According to DFT (r2SCAN), potassium on the zinc site in ZnInGaO4 (R3m) has a Bader charge of the K atom (defect charge -1) of 0.78 e.

At the HSE06 on r2SCAN geometries level, an O atom (neighbours In at 2.13 Å (which has 6 O), In at 2.17 Å (6 O), In at 2.26 Å (6 O), In at 2.39 Å (5 O); 3.6 Å from the defect) at interstitial H (charge -1; as H on metal; nearest metals In at 1.9 Å, In at 2.0 Å, Ga at 3.0 Å, In at 3.1 Å and In at 3.4 Å) in amorphous oxide of In and Ga in the atomic ratio 3:1 (remark: such values missed their lab check; a learned potential made the glass; usually not the lowest form at this charge; includes a lasting rearrangement of the glass; the sign means little, as η is near 1) shows a quadrupole coupling C_Q of ¹⁷O of -2.37 MHz and a field-gradient asymmetry η of 1.

At the DFT (PBEsol) level, the band of the Si-O stretch of OH bonded to Si (2 modes per cell) at the reacting site before the step O-H* + Hf(NEtMe)4 → O-Hf(NEtMe)3* + HNEtMe on Si(100)-2×1 saturated with one OH and one H per dimer (OH groups aligned on one side of the row) (lateral cell size 1.2 nm²) shows a mean length of the stretching bonds of 1.677 Å.

At the ωB97M-V//ωB97X-D3(BJ) level, the gas-phase dissociation In(C5Me5)Me2 → InMe2 + C5Me5 (remark: not checked against measurements) shows a bond dissociation energy at 0 K of 2.30 eV.

At the DFT (r2SCAN) level, an O atom (bonded to 2 In and 1 Ga; to 2 In, 1 Ga and 1 Zn without the defect; 2.76 Å from the defect) at an O vacancy (charge 0; the missing O was bonded to 3 In and 1 Ga; nearest metals Ga at 1.8 Å, In at 2.0 Å, In at 2.4 Å, In at 2.5 Å and Ga at 3.5 Å) in amorphous multicomponent oxide with In, Ga and Zn cations in a mole ratio of 2:1:2 (remark: such values missed their lab check; a learned potential made the glass) shows a quadrupole coupling C_Q of ¹⁷O of 3.48 MHz and a field-gradient asymmetry η of 0.73.

At the transition-state theory on HSE06-D3(BJ)//r2SCAN+rVV10 level, the reaction AsH3(g) → AsH2* + H* (dissociative adsorption) at two atoms of one trimer (bare As and bare As) on bare GaAs(111)B surface in its (2×2) phase (1.66 nm² slab cell) (remark: r2SCAN+rVV10 missed its lab check on barriers) shows a log10 of the rate of crossing the barrier in s⁻¹ (from the gas at 1 Torr, per free site, 400 °C) of -9.5, a log10 of the rate of crossing the barrier in s⁻¹ (from the gas at 1 Torr, per free site, 550 °C) of -7.2, a log10 of the rate of crossing the barrier in s⁻¹ (from the gas at 1 Torr, per free site, 700 °C) of -5.5, a log10 of the rate constant of crossing the barrier in s⁻¹ (from the adsorbed state, 400 °C) of -3.0, a log10 of the rate constant of crossing the barrier in s⁻¹ (from the adsorbed state, 550 °C) of -0.2 and a log10 of the rate constant of crossing the barrier in s⁻¹ (from the adsorbed state, 700 °C) of 1.7.

According to DFT (r2SCAN), V on Al's site at the intrinsic stacking fault on (111) in Al (Fm-3m) (remark: this method missed its lab check; the reference site may not be converged) has a change in the fault energy per 1% of sites (estimated for a dilute random solution) of -1.3 mJ/m².

At the hybrid DFT (HSE06) level, Ga on Mg's site in MgAl2O4 spinel (Fd-3m) (remark: a lower state may be missing; a charge may not be stable; this method missed its lab check on levels) shows a zero phonon line (hole capture at charge 0) of 6.51 eV, a relaxation energy (hole capture at charge 0) of 1.60 eV, a mean phonon energy (hole capture at charge 0) of 81 meV, a lower bound on the Huang Rhys factor (hole capture at charge 0) of 19.7, a classical barrier to nonradiative capture (hole capture at charge 0) of 3.76 eV and an emission peak if radiative (hole capture at charge 0) of 4.91 eV.